Simulation summary

otherwise clean Ge(001)-2×1, reaction GeH3* → GeH2* + H* (decomposition of an adsorbed fragment; the group's H moves to a surface Ge atom that is bonded to its site, and its Ge atom bonds to a surface Ge atom that is bonded to its site) at neighbouring atoms of two dimers in one row (Ge-GeH3 and Ge-H), 2.56 nm² cell
functional: r2SCAN+rVV10
remark: a state with two lone dangling bonds may have a lower, spin-polarized form
d_H-Ge (new bond, final state): 1.55 angstrom
Ge–Ge distance for the bond formed in the reaction, in the product: 2.43 angstrom

Cl-covered Si(001)-2×1, reaction SiH4(g) + Cl* → H* + SiH3Cl(g) (exchange with a surface group; the two bonds swap partners) at a surface Ge atom next to Ge, 2.36 nm² cell
functional: r2SCAN+rVV10
remark: other bonds change too
d_H-Ge (new bond, final state): 1.53 angstrom